{"formula": "Ni4Cu3Al", "sg": "I4/mmm", "xc": "DFT-PBEsol", "elastic stiffness c33 [GPa]": 223.0, "elastic stiffness c44 [GPa]": 131.9, "Poisson's ratio from the Hill-averaged bulk and shear moduli": 0.332, "longitudinal wave velocity of the polycrystalline aggregate [km/s]": 5.840, "shear sound speed (polycrystalline) [km/s]": 2.932, "Debye characteristic temperature from elastic data [K]": 440.5}